Crystal  Case  Functional  Remark  Result
a free-standing (001) film of 5 cation layers cut from tetragonal (P42/nmc) ZrO2  indexed on a 3.6 × 3.6 × 5.2 Å cell, bare  HSE06 on r2SCAN+rVV10 geometries  this method missed its lab check; the k-mesh can miss a band edge  depth of the bulk valence band maximum below the average of the two surface vacuum levels 8.82 eV
freestanding anatase (I41/amd) TiO<sub>2</sub> (001) slab with 6 cation layers  equilibrium in-plane lattice, per-area values based on the as-cut area, adsorbate-free  one-shot HSE06 on r2SCAN+rVV10 orbitals and geometries  this method missed its lab check; the k-mesh can miss a band edge  depth of the bulk valence band maximum below the average of the two surface vacuum levels 8.17 eV
(001)-cut slab of θ-Al<sub>2</sub>O<sub>3</sub> (C2/m) with 6 cationic layers and vacuum on both sides  planes indexed in a 11.8 × 2.9 × 5.6 Å lattice, (2×1) surface mesh, loading of 3 HF/34 Å² on each face  one-shot HSE06 on r2SCAN+rVV10 orbitals and geometries  not checked against measurements; some molecules are loosely bound and turn easily; sensitive to the arrangement of H; the k-mesh can miss a band edge  energy from the valence band maximum to the vacuum level (average of both surfaces) 9.43 eV; χ (mean of both faces) 2.59 eV; calculated bandgap (counting any surface states) 6.83 eV
unsupported 7-cation-layer Hf<sub>0.5</sub>Zr<sub>0.5</sub>O<sub>2</sub> (110) slab cleaved from the monoclinic P21/c phase  plane-by-plane Hf/Zr ordering, uncovered surfaces  HSE06 on r2SCAN+rVV10 geometries  this method missed its lab check; the k-mesh can miss a band edge  ionization energy (IE) from the bulk VBM to the higher of the two faces' vacuum levels 6.94 eV; ionization energy from the bulk VBM at the surface with the lower vacuum level 6.81 eV
a free-standing (101) film of 6 cation layers cut from tetragonal (P42/nmc) HfO2  indexed on a 3.6 × 3.6 × 5.2 Å cell, bare, doped with 2 Lu for Hf and 1 O vacancy per 45 Å² cell, dopants in the second cation layer  one-shot HSE06 on r2SCAN+rVV10 orbitals and geometries  not checked against measurements; the doped film is only metastable; the k-mesh can miss a band edge; 4f levels left out  IE (dopant-side face) 6.89 eV; VBM depth below the far-side vacuum level 7.91 eV; electron affinity χ on the dopant side 1.56 eV; E<sub>EA</sub> at the face opposite the dopant side 2.58 eV; calculated bandgap (counting any surface states) 5.33 eV
a free-standing (100) film of 12 cation layers cut from polar orthorhombic (Pca21) HfO2  polar axis c, bare  one-shot HSE06 on r2SCAN+rVV10 orbitals and geometries  not checked against measurements; the k-mesh can miss a band edge  energy from the valence band maximum to the vacuum level (average of both surfaces) 8.44 eV; χ (mean of both faces) 2.91 eV; calculated bandgap (counting any surface states) 5.54 eV
a free-standing (100) film of 6 cation layers cut from polar orthorhombic (Pca21) HfO2  polar axis c, 1×2 cell, bare, doped with 1 La for Hf and 1 interstitial H per 51 Å² cell, dopants in the middle layers  r2SCAN+rVV10  not checked against measurements; the doped film is only metastable; the k-mesh can miss a band edge  ionisation energy I measured to the upper of the slab's two vacuum levels 7.67 eV; depth of the valence band maximum below the lower of the two surface vacuum levels 7.54 eV; χ (face with higher E<sub>vac</sub>) 3.36 eV; E<sub>vac</sub> − E<sub>CBM</sub> on the side where the vacuum level is lower 3.23 eV; calculated bandgap (counting any surface states) 4.31 eV
a free-standing (111) film of 5 cation layers cut from cubic (fluorite, Fm-3m) CeO2  bare  one-shot HSE06 on r2SCAN+rVV10 orbitals and geometries  this method missed its lab check; the k-mesh can miss a band edge  depth of the bulk valence band maximum below the average of the two surface vacuum levels 7.21 eV